Computed values

Crystal; Symmetry; Method; Width of hyperbolic range [eV]; Mean interband ε2 from 800 to 2500 nm
Ag2 Ga1 In8; C2/m, #12; DFT (r2SCAN); 0.00; 87
Co1 Ta1 Ti1; Fmmm, #69; DFT (r2SCAN); 0.00; 57
ZrAgB; P-3m1; DFT (r2SCAN); 0.00; 50
Ca2 Ge3 Pt6; P-62m, #189; DFT (r2SCAN); 0.00; 33
YPd4Zn3; R-3m; DFT (r2SCAN); 0.00; 31
Hf1 Zr3; Pmmn, #59; DFT (r2SCAN); 0.00; 42
In2 La1 Zn2; I4/mmm, #139; DFT (r2SCAN); 0.00; 31
O2 Sb1 V1; C2/m, #12; r2SCAN+U; 2.85; 17
Ca1 Ga8 Pd4; I4/mmm, #139; DFT (r2SCAN); 0.00; 43
Ga1 Mg2 Ni1; P6_3/mmc, #194; DFT (r2SCAN); 0.49; 22
Al3 Cu1 Mg2; P6_3/mmc, #194; DFT (r2SCAN); 0.00; 75
S2 Sn1 Ta1; P-6m2, #187; DFT (r2SCAN); 0.27; 9.5
Mg2 Y3 Zn1; P4/mmm, #123; DFT (r2SCAN); 0.00; 29
Ag1 Cu3 Ga4 Y2; P-4m2, #115; DFT (r2SCAN); 0.00; 29
Al1 Y2 Zn3; Fmmm, #69; DFT (r2SCAN); 0.00; 25
Ca2 S4 Sr1 Y1; P2/m, #10; DFT (r2SCAN); 0.00; 0.64
Se2 Ta1; C2/m, #12; r2SCAN+rVV10; 0.00; 16
Ca3 Mg2 Pd4; C2/m, #12; DFT (r2SCAN); 0.00; 25
AgIn3; R-3m; DFT (r2SCAN); 0.00; 58
Sc2 Zr3; R-3m, #166; DFT (r2SCAN); 0.00; 44
Ni3 Pt1 Sc4; R-3m, #166; DFT (r2SCAN); 0.00; 13
In1 Ni7 P2; I4/mmm, #139; DFT (r2SCAN); 0.00; 42
ZrRh5In2; I4/mmm; DFT (r2SCAN); 0.00; 55
Mg3Ag4Zn2; C2/m; DFT (r2SCAN); 0.00; 14
As2 N1 Rh2 Sr2; C2/m, #12; DFT (r2SCAN); 0.00; 24
Ca1 Cu1 La1 Rh1; Amm2, #38; DFT (r2SCAN); 0.00; 28
Ni2 Pd1 V1; I4/mmm, #139; DFT (r2SCAN); 0.00; 49
LaPt2ZnGa; I-4m2; DFT (r2SCAN); 0.00; 37
Cu5 La4 Pd2; P2/m, #10; DFT (r2SCAN); 0.00; 38
Ti2Ni9Al; P4/mmm; DFT (r2SCAN); 0.00; 41
Au1 La1 Pb1; P6_3/mmc, #194; DFT (r2SCAN); 0.00; 37
Hf2 N4 Ti3; P-3m1, #164; DFT (r2SCAN); 0.00; 39